Computed values

With r2SCAN+rVV10 and r2SCAN, we obtain for Na2 S6 Sn2 Zn1 (Fdd2, no. 43) a 44 component of the elastic stiffness tensor in Voigt notation of 8.1 GPa, a 55 component of the elastic stiffness tensor in Voigt notation of 14.7 GPa and a 66 component of the elastic stiffness tensor in Voigt notation of 14.4 GPa.
With r2SCAN+rVV10 and r2SCAN, we obtain for As3 Ca3 La1 (P2_13, no. 198) a 11 component of the elastic stiffness tensor in Voigt notation of 111 GPa, a 12 component of the elastic stiffness tensor in Voigt notation of 24.1 GPa and a 44 component of the elastic stiffness tensor in Voigt notation of 27.0 GPa.
With r2SCAN, we obtain for SrCa3Sn4O12 (Pm) a 11 component of the elastic stiffness tensor in Voigt notation of 265 GPa, a 12 component of the elastic stiffness tensor in Voigt notation of 104 GPa, a 13 component of the elastic stiffness tensor in Voigt notation of 119 GPa, a 22 component of the elastic stiffness tensor in Voigt notation of 283 GPa, a 23 component of the elastic stiffness tensor in Voigt notation of 102 GPa and a 33 component of the elastic stiffness tensor in Voigt notation of 289 GPa.
Calculations on hexagonal CoO with r2SCAN+U and HSE06 yield a 11 component of the elastic stiffness tensor in Voigt notation of 193 GPa, a 12 component of the elastic stiffness tensor in Voigt notation of 125 GPa, a 13 component of the elastic stiffness tensor in Voigt notation of 114 GPa, a 33 component of the elastic stiffness tensor in Voigt notation of 213 GPa and a 44 component of the elastic stiffness tensor in Voigt notation of 29.9 GPa.
With r2SCAN+U and HSE06, we obtain for Ga2AlCrO6 (R3) a 11 component of the elastic stiffness tensor in Voigt notation of 427 GPa, a 12 component of the elastic stiffness tensor in Voigt notation of 174 GPa, a 13 component of the elastic stiffness tensor in Voigt notation of 143 GPa, a 33 component of the elastic stiffness tensor in Voigt notation of 389 GPa, a 44 component of the elastic stiffness tensor in Voigt notation of 116 GPa and a 14 component of the elastic stiffness tensor in Voigt notation of 11.2 GPa.
Calculations on NaScP2S6 (Fdd2) with r2SCAN yield a 11 component of the elastic stiffness tensor in Voigt notation of 15.4 GPa, a 12 component of the elastic stiffness tensor in Voigt notation of 11.1 GPa, a 13 component of the elastic stiffness tensor in Voigt notation of 11.3 GPa, a 22 component of the elastic stiffness tensor in Voigt notation of 26.9 GPa, a 23 component of the elastic stiffness tensor in Voigt notation of 15.0 GPa and a 33 component of the elastic stiffness tensor in Voigt notation of 62.7 GPa.
With r2SCAN, we obtain for Hg1 S4 Zn3 (Pmn2_1, no. 31) a 11 component of the elastic stiffness tensor in Voigt notation of 112 GPa, a 12 component of the elastic stiffness tensor in Voigt notation of 56.8 GPa, a 13 component of the elastic stiffness tensor in Voigt notation of 45.8 GPa, a 22 component of the elastic stiffness tensor in Voigt notation of 112 GPa, a 23 component of the elastic stiffness tensor in Voigt notation of 45.6 GPa and a 33 component of the elastic stiffness tensor in Voigt notation of 137 GPa.
With r2SCAN, we obtain for AgMgAsO4 (I-4) a 11 component of the elastic stiffness tensor in Voigt notation of 89.3 GPa, a 12 component of the elastic stiffness tensor in Voigt notation of 53.3 GPa, a 13 component of the elastic stiffness tensor in Voigt notation of 59.0 GPa, a 33 component of the elastic stiffness tensor in Voigt notation of 71.8 GPa, a 44 component of the elastic stiffness tensor in Voigt notation of 16.8 GPa and a 66 component of the elastic stiffness tensor in Voigt notation of 18.8 GPa.